Simulation summary

r2SCAN+rVV10 run on (0 0 1)-oriented tetragonal CdIn4Al2As4Se4 surface (I-4m2) (remark: may be polar) finished: surface energy = 0.75 J/m2
r2SCAN run on Ge5P6 (C2/m), (100) surface (remark: may be polar) finished: surface energy = 0.28 J/m2
r2SCAN+U run on (0001)-oriented trigonal KCoPt2O6 surface (P-31m), alternative termination, non-spin-polarized (remark: may be polar) finished: surface energy = 0.85 J/m2
r2SCAN run on Li5SiSb4 (P4/m), (121) surface finished: surface energy = 0.36 J/m2
r2SCAN+rVV10 run on (1 0 0)-oriented tetragonal Li2Ca4SbAsO2 surface (P4/mmm) finished: surface energy = 1.06 J/m2
r2SCAN run on (3 0 -4)-oriented monoclinic Pt4IrSe4 surface (P2_1/c) (remark: perhaps lowered by a distortion) finished: surface energy = 0.73 J/m2
r2SCAN run on (0001)-oriented trigonal Tc3N surface (P-3m1) finished: surface energy = 1.79 J/m2
r2SCAN run on orthorhombic ZnSnN2 (Pna21), (320) surface (remark: may be polar) finished: surface energy = 1.69 J/m2
r2SCAN+rVV10 run on (1 0 0)-oriented tetragonal Li4CuZnGe2 surface (P-4m2) finished: surface energy = 1.05 J/m2
r2SCAN+rVV10 run on (0 0 1)-oriented tetragonal LiIn2PTe2 surface (I-4m2) finished: surface energy = 0.41 J/m2
r2SCAN run on (1 0 0)-oriented tetragonal OsPtAl2 surface (P4/mmm) finished: surface energy = 2.23 J/m2
r2SCAN+rVV10 run on Cs2SnCl4 (I4/mmm), (210) surface finished: surface energy = 0.14 J/m2
r2SCAN run on Pd3PtZn4 (I4/mmm), (101) surface finished: surface energy = 1.62 J/m2
r2SCAN+rVV10 run on (2 1 1)-oriented cubic CoAsTe surface (P2_13), nonmagnetic calculation (remark: may be polar) finished: surface energy = 1.29 J/m2
r2SCAN run on (1 1 0)-oriented tetragonal thallium gallium telluride surface (I4/mcm) (remark: may be polar) finished: surface energy = 0.46 J/m2
r2SCAN run on Rb4Hf4Ge3O16 (R3m), (0001) surface finished: surface energy = 0.73 J/m2